Relaxed structures from a DFT study of an O vacancy near the interface of amorphous Al2O3 on ZnO(11-20)

They can include metastable forms and reference structures, such as a clean host or a free molecule. Learned potentials proposed many of the starting structures, and made any amorphous part.

A periodic cell (Al50O138Zn64, charge +2), relaxed in r2SCAN:
252
Lattice="11.2082 0 0 0 10.4233 0 0 0 24.4161" pbc="T T T"
Zn 7.525 2.709 0.256
O 3.917 7.173 0.519
O 9.672 1.756 0.571
Zn 3.808 5.174 0.63
O 7.556 10.073 0.594
Zn 9.55 10.219 0.587
O 7.546 4.627 0.676
Zn 1.855 2.632 0.796
O 1.848 4.627 0.755
O 9.456 7.297 0.842
Zn 1.964 7.921 0.776
Zn 7.623 7.963 0.849
O 1.977 9.827 0.776
Zn 3.721 0.083 0.949
O 3.772 2.09 0.854
Zn 9.297 5.271 0.959
O 6.719 2.103 2.183
Zn 6.634 5.214 2.242
Zn 6.72 0.148 2.304
Zn 10.334 2.533 2.252
O 4.723 4.662 2.288
Zn 4.812 7.814 2.26
O 4.871 9.806 2.332
O 10.374 9.783 2.335
Zn 1.024 10.409 2.338
O 1.027 1.975 2.387
Zn 4.875 2.697 2.402
O 10.396 4.531 2.379
O 1.107 7.19 2.431
O 6.669 7.211 2.367
Zn 10.462 7.828 2.444
Zn 1.025 5.237 2.476
Zn 7.61 2.641 3.848
O 9.468 1.974 3.93
O 7.573 4.612 3.921
O 3.895 7.215 3.908
O 7.609 9.799 3.888
Zn 3.896 10.416 3.949
O 3.899 1.977 3.952
Zn 2.019 2.579 3.977
O 2.015 4.559 4.013
Zn 3.865 5.238 3.957
Zn 9.45 5.18 4.004
O 9.473 7.161 4.014
Zn 2.03 7.844 4.024
Zn 7.607 7.813 3.98
O 2.022 9.815 3.97
Zn 9.474 10.419 3.953
O 6.71 1.977 5.511
Zn 10.428 2.575 5.535
Zn 4.825 7.805 5.542
Zn 6.704 10.419 5.514
O 1.091 1.959 5.608
Zn 4.84 2.602 5.56
O 4.81 4.58 5.565
O 10.42 4.554 5.605
Zn 1.079 5.184 5.628
Zn 6.682 5.204 5.553
O 1.082 7.162 5.622
O 6.689 7.181 5.616
Zn 10.418 7.788 5.616
O 4.841 9.781 5.551
O 10.427 9.768 5.566
Zn 1.081 10.404 5.58
Zn 7.662 2.584 7.112
O 7.652 9.762 7.121
Zn 3.896 10.398 7.142
O 9.525 1.938 7.191
O 3.92 1.954 7.188
Zn 2.048 2.573 7.205
O 2.027 4.549 7.246
O 7.628 4.561 7.176
Zn 3.891 5.185 7.188
Zn 9.502 5.17 7.225
O 3.893 7.163 7.174
Zn 2.018 7.778 7.228
Zn 7.626 7.789 7.225
O 2.037 9.757 7.191
Zn 9.517 10.379 7.192
O 9.489 7.149 7.252
Zn 6.722 10.397 8.708
O 6.767 1.952 8.781
Zn 10.488 2.548 8.773
Zn 4.897 2.578 8.764
O 4.841 4.552 8.817
Zn 6.705 5.197 8.777
Zn 4.845 7.789 8.76
O 10.468 9.73 8.817
O 4.861 9.764 8.752
Zn 1.115 10.381 8.797
O 1.152 1.939 8.87
O 10.441 4.524 8.856
Zn 1.109 5.136 8.875
O 1.075 7.117 8.855
O 6.713 7.174 8.909
Zn 10.421 7.75 8.856
Zn 7.755 2.62 10.316
O 7.73 9.733 10.27
Zn 3.89 10.399 10.317
O 4.008 1.952 10.417
O 7.642 4.59 10.399
Zn 3.904 5.114 10.429
O 3.892 7.099 10.363
Zn 2.027 7.736 10.423
O 2.055 9.709 10.394
Zn 9.596 10.337 10.447
O 9.61 1.907 10.455
Zn 2.134 2.548 10.458
O 2.026 4.53 10.526
Zn 9.541 5.108 10.488
O 9.501 7.102 10.53
Zn 7.659 7.783 10.511
Zn 6.829 10.395 11.832
O 4.97 9.738 11.864
O 6.827 1.954 12.008
Zn 10.732 2.456 11.961
Zn 4.733 7.707 11.964
Zn 4.886 2.53 12.071
O 10.495 4.418 12.123
O 4.933 4.552 12.11
Zn 6.807 5.233 12.076
Zn 10.409 7.678 12.136
Zn 1.233 10.226 12.112
O 1.372 1.767 12.153
O 1.178 7.154 12.185
O 10.507 9.685 12.15
Zn 1.19 5.075 12.274
O 6.601 7.213 12.395
O 8.054 9.39 13.084
O 8.022 4.292 13.234
O 2.712 9.359 13.231
O 9.306 1.63 13.394
Al 7.764 2.571 13.402
O 2.55 4.073 13.4
O 3.679 6.757 13.42
O 3.862 1.509 13.456
Al 4.246 10.209 13.453
Al 4.024 5.013 13.616
Al 2.196 7.727 13.551
Al 9.707 4.882 13.722
Al 9.507 10.216 13.651
Al 2.261 2.309 13.766
O 9.657 6.78 13.752
Al 7.004 8.205 13.848
O 5.769 9.625 14.337
O 0.652 2.755 14.405
O 0.386 5.38 14.352
O 10.996 0.17 14.577
O 6.766 1.953 14.745
Al 10.417 1.939 14.852
O 4.962 4.252 14.909
O 1.039 8.106 14.923
Al 10.969 6.871 14.971
O 9.583 3.692 15.108
Al 6.844 0.247 15.349
Al 1.358 4.253 15.34
O 7.364 7.357 15.369
O 8.582 10.283 15.423
O 2.377 0.321 15.706
Al 0.928 9.816 15.681
O 2.57 2.936 15.817
O 2.769 5.494 15.783
Al 6.148 3.17 15.921
Al 3.809 4.118 16.33
O 4.871 7.694 16.308
O 6.92 4.793 16.362
Al 6.13 6.401 16.522
O 10.191 6.679 16.528
O 10.127 1.757 16.597
Al 8.588 7.388 16.688
Al 10.051 3.515 16.813
Al 3.142 1.458 16.86
O 4.691 2.643 16.939
O 0.395 4.373 16.895
O 6.289 0.005 16.983
Al 3.411 6.724 17.011
Al 9.439 0.092 17.058
O 11.095 9.692 17.178
O 7.275 2.557 17.285
O 4.662 5.414 17.475
Al 4.99 9.094 17.632
O 1.717 6.88 17.725
O 8.741 8.827 17.686
O 3.899 0.03 17.847
Al 7.481 4.208 17.917
O 7.29 6.82 17.881
Al 0.206 5.924 17.989
O 9.215 4.384 18.13
Al 6.972 1.126 18.253
O 2.151 1.611 18.428
O 3.923 7.839 18.474
O 8.653 0.692 18.607
O 2.83 4.179 18.789
Al 11.1 9.012 18.84
Al 7.595 8.266 18.941
Al 1.349 3.074 19.093
Al 4.547 4.505 19.057
O 10.635 7.281 19.084
O 6.131 9.227 19.143
Al 2.809 0.158 19.218
O 6.298 4.122 19.223
Al 2.379 7.677 19.182
O 10.878 2.397 19.343
O 1.625 9.25 19.3
O 0.411 4.761 19.4
Al 9.99 3.953 19.765
O 6.27 1.479 19.936
Al 9.688 1.255 20.06
O 10.384 9.939 20.167
O 8.637 2.778 20.254
O 2.163 6.645 20.494
O 8.137 7.763 20.51
Al 5.682 10.296 20.515
Al 6.977 3.112 20.579
Al 2.337 4.829 20.695
Al 9.775 6.964 20.657
O 3.888 10.322 20.671
O 1.812 3.061 20.848
O 4.202 4.751 20.777
O 9.468 5.23 20.904
O 11.027 7.647 21.748
O 6.863 4.399 21.806
O 10.126 1.181 21.936
O 6.631 9.659 21.853
Al 10.87 9.933 21.945
O 1.367 0.189 22.009
Al 5.277 5.096 22.131
O 5.443 6.857 22.15
Al 1.648 1.995 22.197
Al 1.586 7.102 22.163
Al 7.087 7.794 22.151
O 1.825 5.277 22.375
Al 3.108 10.124 22.37
Al 8.65 4.948 22.531
O 2.913 8.284 22.534
O 3.288 1.59 22.73
O 8.482 6.802 22.768
O 8.755 3.279 23.062
Al 10.104 2.269 23.35
Al 4.56 7.934 23.422
O 10.155 9.234 23.43
O 0.657 2.801 23.468
O 4.604 4.181 23.506
O 6.115 1.585 23.614
O 10.276 5.31 23.596
Al 10.211 7.376 23.562
O 4.503 9.818 23.578
Al 6.348 10.174 23.626
Al 4.544 2.404 23.684
Al 0.821 5.064 23.774
O 6.378 8.253 23.827
O 0.848 6.987 23.913

A periodic cell (Al50O138Zn64, charge +2), relaxed in r2SCAN:
252
Lattice="11.2082 0 0 0 10.4233 0 0 0 24.4161" pbc="T T T"
Zn 7.544 2.707 0.26
O 3.932 7.175 0.525
O 9.682 1.757 0.572
Zn 3.826 5.177 0.631
O 7.573 10.072 0.606
Zn 9.565 10.22 0.592
O 7.565 4.625 0.677
Zn 1.873 2.635 0.796
O 1.868 4.629 0.75
O 9.475 7.297 0.849
Zn 1.981 7.923 0.775
O 1.996 9.829 0.782
O 3.789 2.093 0.859
Zn 7.642 7.961 0.851
Zn 3.739 0.086 0.958
Zn 9.315 5.27 0.957
O 6.737 2.098 2.187
Zn 10.352 2.531 2.249
Zn 6.653 5.212 2.24
Zn 6.739 0.143 2.319
O 4.743 4.661 2.287
Zn 4.832 7.812 2.264
O 4.89 9.803 2.338
O 10.392 9.783 2.34
Zn 1.042 10.407 2.342
O 1.043 1.972 2.384
Zn 4.896 2.696 2.403
O 10.418 4.528 2.373
O 1.129 7.189 2.435
O 6.688 7.208 2.37
Zn 10.486 7.828 2.443
Zn 1.046 5.237 2.47
Zn 7.628 2.632 3.85
O 3.919 1.97 3.95
O 9.486 1.967 3.926
O 7.597 4.604 3.913
O 3.921 7.21 3.918
O 7.626 9.794 3.907
Zn 2.041 2.573 3.97
O 2.039 4.554 4.003
Zn 3.888 5.233 3.955
Zn 9.472 5.175 3.996
O 9.497 7.155 4.013
Zn 2.057 7.841 4.024
Zn 7.63 7.809 3.978
O 2.043 9.81 3.973
Zn 3.919 10.409 3.958
Zn 9.492 10.414 3.958
O 6.729 1.961 5.51
Zn 10.448 2.567 5.526
Zn 6.706 5.194 5.541
Zn 6.726 10.404 5.543
O 1.109 1.95 5.597
Zn 4.863 2.59 5.555
O 10.449 4.545 5.591
O 4.836 4.57 5.561
Zn 1.106 5.177 5.615
O 1.114 7.156 5.628
O 6.716 7.171 5.614
Zn 4.851 7.795 5.553
Zn 10.451 7.78 5.606
O 4.862 9.769 5.559
O 10.445 9.76 5.572
Zn 1.101 10.397 5.582
Zn 7.679 2.559 7.114
O 3.935 1.94 7.176
O 9.544 1.924 7.179
Zn 2.067 2.563 7.19
O 2.056 4.54 7.23
O 7.66 4.538 7.152
Zn 3.919 5.173 7.182
Zn 9.528 5.155 7.207
O 9.528 7.134 7.244
O 3.929 7.15 7.196
Zn 2.059 7.774 7.227
Zn 7.664 7.776 7.213
O 7.668 9.75 7.164
O 2.052 9.75 7.196
Zn 3.918 10.385 7.153
Zn 9.532 10.368 7.197
Zn 4.915 2.561 8.748
Zn 6.733 5.166 8.745
O 1.164 1.928 8.849
O 6.774 1.912 8.766
Zn 10.504 2.541 8.758
O 4.868 4.539 8.813
O 10.478 4.518 8.835
Zn 1.141 5.138 8.849
Zn 10.48 7.738 8.828
Zn 4.888 7.764 8.788
O 4.879 9.735 8.753
O 10.468 9.715 8.835
Zn 1.121 10.371 8.798
Zn 6.743 10.357 8.779
O 1.14 7.12 8.879
O 6.761 7.142 8.889
Zn 7.738 2.517 10.331
O 7.68 4.497 10.337
Zn 3.925 10.373 10.325
O 4.026 1.932 10.392
O 9.613 1.885 10.424
Zn 2.163 2.544 10.417
Zn 3.943 5.13 10.424
O 4.009 7.106 10.447
Zn 2.151 7.745 10.418
O 2.07 9.71 10.39
O 7.689 9.728 10.404
O 2.069 4.53 10.491
Zn 9.55 5.081 10.452
O 9.551 7.079 10.506
Zn 7.699 7.765 10.477
Zn 9.561 10.325 10.451
Zn 10.7 2.446 11.93
O 4.923 9.697 11.89
O 6.836 1.899 12.048
Zn 4.909 2.501 12.049
Zn 6.804 5.089 11.974
Zn 10.552 7.744 11.993
O 1.342 1.821 12.107
O 10.517 4.423 12.093
O 4.921 4.528 12.115
Zn 4.91 7.709 12.086
O 10.533 9.711 12.147
Zn 1.253 10.274 12.097
Zn 6.792 10.252 12.096
Zn 1.205 5.084 12.195
O 1.22 7.146 12.181
O 6.827 7.049 12.322
O 8.063 4.282 13.206
O 8.16 9.231 13.173
O 2.656 9.412 13.247
O 3.77 1.588 13.373
O 9.318 1.623 13.386
Al 7.772 2.565 13.424
O 2.503 4.163 13.419
O 3.718 6.791 13.423
Al 2.228 7.758 13.547
Al 4.18 10.296 13.471
Al 4.03 5.039 13.622
Al 2.214 2.385 13.697
Al 9.754 4.803 13.713
O 9.553 6.832 13.706
Al 7.854 7.586 13.693
Al 9.533 10.223 13.678
O 0.28 5.406 14.335
O 5.641 9.983 14.341
O 0.623 2.8 14.379
O 11.026 0.191 14.578
O 6.829 2.015 14.799
Al 10.42 1.939 14.868
O 4.963 4.281 14.914
O 1.019 8.113 14.896
Al 10.94 6.909 14.967
O 9.564 3.673 15.12
Al 1.352 4.299 15.312
Al 6.84 0.259 15.351
O 7.487 7.252 15.389
O 8.608 10.336 15.433
O 2.394 0.318 15.733
Al 0.944 9.827 15.687
O 2.549 2.97 15.81
O 2.762 5.536 15.762
Al 6.151 3.184 15.949
Al 3.798 4.144 16.32
O 4.922 7.71 16.307
O 6.92 4.792 16.397
Al 6.16 6.412 16.519
O 10.208 6.709 16.527
O 10.171 1.772 16.621
Al 10.064 3.527 16.823
Al 8.613 7.377 16.779
Al 3.151 1.48 16.856
O 4.678 2.671 16.939
O 0.391 4.418 16.869
Al 3.441 6.758 17.002
O 6.348 10.414 17.014
Al 9.449 0.111 17.069
O 11.102 9.694 17.175
O 7.268 2.56 17.328
O 4.652 5.428 17.474
Al 5.025 9.127 17.618
O 1.742 6.898 17.724
O 8.758 8.84 17.727
O 3.937 0.067 17.855
Al 7.488 4.202 17.945
O 7.283 6.842 17.917
Al 0.243 5.934 17.994
O 9.224 4.397 18.136
Al 6.991 1.12 18.28
O 2.161 1.62 18.43
O 3.938 7.877 18.456
O 8.678 0.707 18.624
O 2.833 4.189 18.805
Al 11.114 9.024 18.841
Al 7.594 8.291 18.974
Al 1.365 3.073 19.111
Al 4.552 4.515 19.056
O 10.652 7.287 19.081
Al 2.833 0.169 19.213
O 6.301 4.136 19.243
Al 2.404 7.696 19.18
O 6.135 9.244 19.172
O 1.642 9.266 19.296
O 10.893 2.409 19.361
O 0.425 4.766 19.397
Al 10.003 3.965 19.772
O 6.286 1.488 19.963
Al 9.703 1.265 20.074
O 10.403 9.946 20.174
O 8.649 2.794 20.261
O 2.18 6.661 20.491
O 8.156 7.776 20.53
Al 5.688 10.31 20.538
Al 6.987 3.121 20.593
Al 2.353 4.84 20.693
Al 9.794 6.975 20.657
O 3.894 10.333 20.682
O 4.214 4.766 20.78
O 1.828 3.069 20.86
O 9.483 5.244 20.909
O 11.042 7.656 21.75
O 6.877 4.41 21.818
O 10.135 1.183 21.944
O 6.645 9.666 21.869
O 1.377 0.196 22.026
Al 10.882 9.935 21.952
Al 5.288 5.106 22.133
Al 1.662 2.001 22.206
O 5.456 6.866 22.157
Al 1.6 7.11 22.163
Al 7.101 7.801 22.166
O 1.835 5.287 22.369
Al 3.118 10.131 22.379
Al 8.661 4.956 22.536
O 2.926 8.29 22.542
O 3.301 1.596 22.741
O 8.491 6.806 22.786
O 8.77 3.286 23.064
Al 10.116 2.275 23.353
Al 4.572 7.94 23.429
O 10.168 9.235 23.437
O 0.668 2.812 23.473
O 4.619 4.185 23.508
O 6.131 1.588 23.624
O 10.292 5.316 23.596
Al 10.226 7.378 23.567
O 4.516 9.824 23.586
Al 6.362 10.177 23.639
Al 4.561 2.409 23.69
Al 0.836 5.063 23.77
O 6.388 8.257 23.841
O 0.863 6.99 23.915

A periodic cell (Al50O138Zn64, charge +2), relaxed in HSE06:
252
Lattice="11.2082 0 0 0 10.4233 0 0 0 24.4161" pbc="T T T"
Zn 7.504 2.746 0.187
O 7.627 4.813 0.383
O 3.918 7.21 0.496
O 7.565 10.115 0.504
O 9.816 1.791 0.566
Zn 3.805 5.206 0.573
Zn 9.58 10.282 0.59
Zn 1.859 2.656 0.721
O 1.849 4.658 0.72
O 3.778 2.115 0.776
O 9.48 7.377 0.829
Zn 1.976 7.954 0.761
Zn 7.635 8.028 0.766
O 1.994 9.851 0.79
Zn 3.736 0.109 0.893
Zn 9.364 5.362 1.026
O 6.781 2.185 2.086
Zn 6.694 5.266 2.08
Zn 6.754 0.201 2.236
O 4.795 4.694 2.197
Zn 4.852 7.861 2.223
Zn 1.058 0.029 2.344
Zn 10.402 2.564 2.266
Zn 4.897 2.721 2.318
O 6.713 7.252 2.294
O 10.4 9.834 2.34
O 4.906 9.86 2.284
O 1.093 2.019 2.356
O 10.424 4.568 2.402
O 1.129 7.222 2.426
Zn 10.496 7.887 2.446
Zn 1.066 5.269 2.454
Zn 7.65 2.679 3.807
O 7.605 4.657 3.802
O 7.626 9.849 3.842
Zn 3.948 0.015 3.931
O 3.971 2.008 3.897
O 9.504 2.012 3.925
Zn 2.084 2.61 3.947
Zn 3.945 5.261 3.898
O 3.955 7.242 3.879
Zn 7.638 7.85 3.926
Zn 9.499 0.03 3.961
O 2.085 4.594 3.971
Zn 9.483 5.218 4.03
O 9.507 7.2 4.004
Zn 2.084 7.867 4.006
O 2.071 9.841 3.963
Zn 6.749 0.01 5.511
O 6.768 2.001 5.474
Zn 4.893 2.616 5.528
Zn 10.475 2.594 5.542
O 4.872 4.599 5.519
Zn 6.746 5.217 5.494
Zn 4.877 7.817 5.536
O 4.883 9.799 5.541
O 1.141 1.981 5.564
O 10.472 4.578 5.605
Zn 1.142 5.204 5.592
O 1.142 7.186 5.61
O 6.748 7.199 5.569
Zn 10.473 7.808 5.61
O 10.463 9.794 5.564
Zn 1.128 10.422 5.577
Zn 7.703 2.579 7.11
O 7.682 4.564 7.133
O 7.682 9.769 7.134
O 3.976 1.96 7.153
O 9.571 1.951 7.194
Zn 2.098 2.579 7.171
O 2.094 4.561 7.199
Zn 3.966 5.186 7.166
Zn 9.56 5.172 7.248
O 3.966 7.169 7.182
O 9.557 7.155 7.243
Zn 2.088 7.79 7.223
Zn 7.686 7.784 7.193
O 2.082 9.771 7.186
Zn 3.951 10.396 7.16
Zn 9.553 10.389 7.203
Zn 4.943 2.561 8.749
O 1.186 1.936 8.81
O 6.812 1.925 8.776
Zn 10.52 2.543 8.806
O 4.917 4.545 8.801
Zn 1.159 5.156 8.817
Zn 6.795 5.156 8.783
Zn 4.912 7.766 8.797
O 4.895 9.746 8.781
O 10.489 9.736 8.833
Zn 1.151 10.374 8.803
Zn 6.766 10.361 8.763
O 10.494 4.526 8.887
O 1.167 7.139 8.868
O 6.789 7.14 8.87
Zn 10.5 7.749 8.855
O 4.044 1.925 10.385
Zn 7.771 2.506 10.365
Zn 2.174 2.565 10.382
O 7.738 4.486 10.399
O 2.103 4.554 10.435
Zn 3.985 5.135 10.411
O 2.084 9.701 10.4
O 7.708 9.711 10.381
Zn 3.941 10.357 10.377
O 9.642 1.885 10.484
O 4.015 7.117 10.453
O 9.597 7.081 10.508
Zn 2.137 7.733 10.454
Zn 7.74 7.731 10.472
Zn 9.593 10.309 10.471
Zn 9.617 5.088 10.563
O 1.343 1.803 12.018
Zn 4.899 2.492 12.047
Zn 10.684 2.453 12.05
O 4.939 9.716 11.999
Zn 6.816 10.233 12.046
O 6.838 1.887 12.101
O 4.99 4.518 12.124
Zn 6.91 5.033 12.081
Zn 4.905 7.705 12.103
Zn 1.205 10.252 12.091
Zn 1.22 5.104 12.16
O 1.224 7.14 12.235
Zn 10.508 7.638 12.16
O 10.486 9.659 12.161
O 10.574 4.424 12.259
O 6.785 7.002 12.286
O 2.524 4.122 13.211
O 8.073 9.152 13.183
O 2.612 9.426 13.258
O 3.747 1.616 13.396
O 8.132 4.223 13.394
O 3.699 6.803 13.439
O 9.259 1.535 13.454
Al 7.768 2.53 13.488
Al 3.965 5.048 13.516
O 9.446 6.655 13.512
Al 4.119 10.319 13.539
Al 2.182 2.422 13.581
Al 7.883 7.46 13.625
Al 2.207 7.769 13.604
Al 9.458 10.11 13.681
Al 9.84 4.905 13.923
O 0.561 2.474 14.29
O 5.44 10.062 14.605
O 10.909 10.382 14.644
O 0.388 5.32 14.721
Al 10.327 1.728 14.948
O 6.751 2.124 14.882
O 4.716 4.503 14.986
O 1.28 8.051 15.137
O 7.572 7.072 15.334
Al 6.749 0.369 15.42
O 9.854 3.56 15.351
O 8.474 10.346 15.418
Al 0.675 3.759 15.542
O 2.255 0.352 15.785
O 2.36 3.08 15.808
Al 5.848 3.363 15.762
Al 0.888 9.738 15.775
O 2.67 5.909 15.997
Al 0.862 6.54 15.991
O 6.894 4.665 16.337
Al 6.284 6.34 16.438
O 5.253 7.825 16.389
Al 3.458 4.288 16.514
O 10.289 6.475 16.632
O 10.188 1.47 16.674
Al 8.746 7.212 16.668
Al 3.055 1.526 16.83
O 4.589 2.758 16.865
Al 3.79 6.928 16.882
O 6.378 0.272 17.127
Al 9.351 10.313 17.051
O 10.979 9.465 17.229
Al 9.822 3.072 17.33
O 0.322 3.909 17.288
O 4.762 5.546 17.474
Al 5.078 9.313 17.544
O 7.948 2.755 17.587
O 8.54 8.7 17.557
O 3.915 0.159 17.815
O 1.184 6.813 17.803
O 7.438 6.52 17.882
Al 7.557 4.489 17.978
O 3.631 8.032 18.182
Al 7.193 1.328 18.309
Al 10.91 5.847 18.298
O 2.045 1.594 18.382
O 2.863 4.167 18.379
O 9.332 4.65 18.383
O 8.7 0.515 18.678
Al 1.237 3.144 18.835
Al 7.514 8.101 18.878
Al 11 8.926 18.939
Al 4.526 4.497 18.961
Al 2.19 7.619 19.009
Al 2.746 0.131 19.134
O 6.042 9.073 19.078
O 10.694 2.459 19.195
O 6.276 4.101 19.182
O 10.279 7.287 19.273
O 1.538 9.226 19.279
O 0.402 4.793 19.647
O 6.295 1.48 19.897
Al 9.933 3.954 20
Al 9.677 1.22 20.08
O 10.376 9.935 20.248
O 8.607 2.721 20.349
O 2.147 6.695 20.424
Al 5.663 10.274 20.389
O 7.91 7.674 20.501
Al 6.942 3.12 20.581
O 4.052 4.76 20.637
Al 2.123 4.87 20.646
O 3.868 10.312 20.574
O 1.794 3.057 20.654
Al 9.536 6.947 20.92
O 9.365 5.183 21.117
O 6.736 4.362 21.816
O 10.988 7.627 21.786
O 6.568 9.672 21.78
O 10.22 1.262 21.914
O 1.399 0.228 21.956
Al 5.141 5.093 22.016
Al 10.917 10.003 21.97
Al 1.67 2.044 22.062
O 5.369 6.847 22.13
Al 1.559 7.143 22.109
Al 6.989 7.809 22.107
O 1.761 5.321 22.326
Al 3.125 10.152 22.275
O 2.888 8.313 22.497
O 3.305 1.63 22.608
O 8.521 6.921 22.715
Al 8.541 4.95 22.79
O 8.732 3.223 23.077
Al 10.163 2.321 23.345
O 0.713 2.861 23.375
O 4.506 4.203 23.421
Al 4.516 7.961 23.384
O 10.232 9.308 23.448
O 4.482 9.85 23.518
Al 6.324 10.209 23.544
O 6.091 1.615 23.558
Al 4.522 2.429 23.599
Al 10.266 7.46 23.578
O 10.262 5.316 23.663
Al 0.811 5.107 23.758
O 6.342 8.283 23.771
O 0.865 7.011 23.905
